{"formula": "AgMnOS", "sg": "P4/nmm, No. 129", "xc": "r²SCAN", "average atomic basin volume of silver from Bader analysis [Å^3]": 19.4, "average atomic basin volume of manganese from Bader analysis [Å^3]": 10.1, "average atomic basin volume of oxygen from Bader analysis [Å^3]": 12.7, "average atomic basin volume of sulfur from Bader analysis [Å^3]": 22.6}
{"formula": "V2WCr", "sg": "P4/mmm, No. 123", "xc": "r²SCAN", "Fermi-level DOS including spin-orbit effects [per eV per atom]": 0.88, "atomisation energy per atom including spin-orbit effects [eV/atom]": 5.09}
{"formula": "AgCuPuS3", "sg": "P-1, No. 2", "xc": "r²SCAN", "average atomic basin volume of silver from Bader analysis [Å^3]": 22.3, "average atomic basin volume of copper from Bader analysis [Å^3]": 13.2, "average atomic basin volume of plutonium from Bader analysis [Å^3]": 19.1, "average atomic basin volume of sulfur from Bader analysis [Å^3]": 27.3}
{"formula": "PdIn4", "sg": "P4/mmm, No. 123", "xc": "r²SCAN", "unscreened intraband plasma energy [eV]": 7.33, "smallest principal Drude plasma energy ħω_p [eV]": 7.16, "energy of the lowest plasmon mode [eV]": 11.36, "quasi-static Q_LSPR (−ε_1/ε_2) at 633 nm": 1.2, "solar absorptivity of the opaque material [%]": 21, "visible light transmittance of a 10 nm film [%]": 22}
{"formula": "K2HgZn2H6", "sg": "P-1, No. 2", "xc": "r²SCAN shifted to the HSE06 gap", "static refractive index n(0)": 1.83, "optical dielectric constant": 3.36, "index of refraction n for 589 nm light": 1.91, "static electronic birefringence": 0.122, "birefringence value (Δn) at λ = 589 nm": 0.160, "Abbe number V_d": 15}
{"formula": "RbYNiCl6", "sg": "P312, No. 149", "xc": "r²SCAN+U+rVV10", "effective density of states in the valence band at 300 K [cm^-3]": 5e+20, "energy separation to the next valence band of the same spin [eV]": 0.00, "energy distance to the opposite-spin VBM [eV]": 0.26}
{"formula": "Sc3As2Te", "sg": "I4/mmm, No. 139", "xc": "r²SCAN", "elastic stiffness C11 [GPa]": 151, "elastic stiffness C12 [GPa]": 66.4, "elastic stiffness C13 [GPa]": 28.1, "elastic stiffness C33 [GPa]": 196, "elastic stiffness C44 [GPa]": 41.8, "elastic stiffness C66 [GPa]": 80.9}
{"formula": "MgIr2Si2", "sg": "P4/nmm, No. 129", "xc": "r²SCAN", "mean net atomic charge of Mg from Bader analysis [e]": 1.66, "mean net atomic charge of Ir from Bader analysis [e]": -2.22, "mean net atomic charge of Si from Bader analysis [e]": 1.40}
{"formula": "Sc3Rh4Al", "sg": "R-3m, No. 166", "xc": "r²SCAN", "width of the hyperbolic region [eV]": 0.00, "average interband contribution to Im(ε) in the 800–2500 nm range": 51}
{"formula": "BaYMnTe4", "sg": "P21/m, No. 11", "xc": "HSE06", "calculated minimum direct band gap [eV]": 0.58}
{"formula": "ScIrCuAl", "sg": "F-43m", "xc": "r²SCAN", "400–700 nm absorption cross section per volume of a sphere in water in the small-particle limit [μm²/μm³]": 18, "700–1350 nm absorption cross section per volume of a sphere in water in the small-particle limit [μm²/μm³]": 8.2}
{"formula": "C6H6NO8PrS", "sg": "P-1, No. 2", "xc": "r²SCAN+rVV10", "minimum praseodymium–oxygen bond distance d_min [Å]": 2.41}
{"formula": "TiVCu", "sg": "P4/nmm, No. 129", "xc": "r²SCAN", "largest spin magnetic moment in an atom-centered sphere [Bohr magnetons]": 1.11}
{"formula": "Sr2CuAu4Si3", "sg": "P-4m2, No. 115", "xc": "r²SCAN", "400–700 nm absorption cross section per volume of a sphere in water in the small-particle limit [μm²/μm³]": 20, "700–1350 nm absorption cross section per volume of a sphere in water in the small-particle limit [μm²/μm³]": 7.8}
{"formula": "MgZr3Rh4", "sg": "R-3m, No. 166", "xc": "r²SCAN", "interband ε_2 at 0.5 eV": 53, "interband ε_2 at 0.75 eV": 27, "interband ε_2 at 1 eV": 17, "interband ε_2 at 1.25 eV": 16, "interband ε_2 at 1.5 eV": 15, "interband ε_2 at 2 eV": 11}
{"formula": "C15H18O3S2", "sg": "Cc, No. 9", "xc": "r²SCAN+rVV10", "electron DOS mass m_de [m_e]": 15, "300 K effective density of conduction-band states N_C [cm^-3]": 1.5e+21, "energy separation between the two lowest conduction bands [eV]": 0.00, "hole mass [m_e]": 5.0, "hole DOS mass m_dh [m_e]": 12, "effective density of states in the valence band at 300 K [cm^-3]": 1.1e+21}
{"formula": "ScTa6C3S6", "sg": "C2/m, No. 12", "xc": "r²SCAN", "N_3d(E_F) of Sc in states/(eV·Sc atom)": 0.37, "N_5d(E_F) of Ta in states/(eV·Ta atom)": 0.43, "N_2p(E_F) of C in states/(eV·C atom)": 0.052, "N_3p(E_F) of S in states/(eV·S atom)": 0.090}
{"formula": "Ra2GdNpO6", "sg": "Fm-3m, No. 225", "xc": "r²SCAN", "heat of formation [eV/atom]": -3.35}
{"formula": "BaSr3Al8", "sg": "R3m", "xc": "r²SCAN", "smallest aluminum–aluminum separation d_min [Å]": 2.91, "minimum strontium–aluminum bond distance d_min [Å]": 3.42, "minimum barium–aluminum bond distance d_min [Å]": 3.45}
{"formula": "Am5As2O10Cl", "sg": "C2/m, No. 12", "xc": "r²SCAN shifted to the HSE06 gap", "static refractive index n(0)": 2.09, "optical dielectric constant": 4.37, "index of refraction n for 589 nm light": 2.19, "static electronic birefringence": 0.078, "birefringence value (Δn) at λ = 589 nm": 0.129, "direct-transition absorption onset at α = 1 × 10⁴ cm⁻¹ [eV]": 2.71}
{"formula": "TiAs2", "sg": "Pnnm, No. 58", "xc": "r²SCAN", "heat of formation [eV/atom]": -0.69}
{"formula": "K6SrBr8", "sg": "Fm-3m", "xc": "r²SCAN with spin–orbit coupling", "valence-band spin splitting [meV]": 0.00, "α (VB spin splitting) [eV Å]": 0.00, "conduction band spin-splitting energy [meV]": 0.00, "conduction-band spin-splitting coefficient α [eV Å]": 0.00}
{"formula": "SrPb", "sg": "Cmcm", "xc": "r²SCAN", "unscreened intraband plasma energy [eV]": 2.89, "smallest principal Drude plasma energy ħω_p [eV]": 2.08, "energy of the lowest plasmon mode [eV]": 10.51, "solar absorptivity of the opaque material [%]": 55, "visible light transmittance of a 10 nm film [%]": 23, "width of the hyperbolic region [eV]": 0.16}
{"formula": "YSc4Mg15", "sg": "P4/mmm, No. 123", "xc": "r²SCAN", "atomic volume [Å3/atom]": 23.4}